* Fe4Pd5Pt2 in C2/m: r2SCAN mean Bader basin volume (Fe) 10.5 Å³, mean Bader basin volume (Pd) 15.7 Å³, mean Bader basin volume (Pt) 18.0 Å³
* Yb₂Co₂SiC in Immm, No. 71: r2SCAN electrons per atom (filled shells, Yb 5d) 1.8, electrons per atom (filled shells, Yb 4f) 13.6, band centre from the Fermi level (filled shells, Yb 4f) -0.59 eV, electrons per atom (filled shells, Co 3d) 7.9, band centre from the Fermi level (filled shells, Co 3d) -2.22 eV, electrons per atom (filled shells, Si 3p) 3.0
* BaIr₂GaB in I4mm, No. 107: r2SCAN interband ε2 (0.5 eV) 6.7, interband ε2 (0.75 eV) 8.3, interband ε2 (1 eV) 13, interband ε2 (1.25 eV) 23, interband ε2 (1.5 eV) 25, interband ε2 (2 eV) 13
* NiZnBi in P2₁/m, No. 11: r2SCAN plasma frequency 4.69 eV, rms Fermi velocity 6.92 ×10⁵ m/s, resistivity times mean free path 16.1 ×10⁻¹⁶ Ω m², lowest plasma frequency 3.74 eV, highest plasma frequency 5.20 eV, resistivity times mean free path along best axis 13.0 ×10⁻¹⁶ Ω m²
* Sc₂NiS in Cmcm, No. 63: r2SCAN colour CIELAB (L*) 72, colour CIELAB (a*) 6, colour CIELAB (b*) 4, colour CIELAB (C*) 7
* Cs₂TaCl₄F₂ in C2/m, No. 12: r²SCAN+rVV10 hole mass (along b) 35 m_e
* In₂TiO₃ in Pnma, No. 62: r²SCAN+U electrons per atom (filled shells, O 2p) 4.9, band centre from the valence band top (filled shells, O 2p) -4.38 eV
* C18H12N4O4 in P-1: r²SCAN+rVV10 energy above hull 252 meV/atom, cohesive energy 5.36 eV/atom, density 1.62 g/cm³
* Ca₃La₂Ag₄ in P-3m1, No. 164: r2SCAN resistivity times mean free path along worst axis 24.8 ×10⁻¹⁶ Ω m², spin polarisation of current -16 %
* SrPtGa₃ in I4mm, No. 107: r2SCAN permittivity at 633 nm (ε1) -17, permittivity at 633 nm (ε2) 19
* Sr₄CrN₄ in Pnma, No. 62: r2SCAN nearest neighbours (Cr–N) 1.69 Å, nearest neighbours (Sr–N) 2.41 Å
* Mo3Mn3C in Fd-3m: r2SCAN elastic constant (C11) 358 GPa, elastic constant (C12) 94.6 GPa, elastic constant (C44) 120 GPa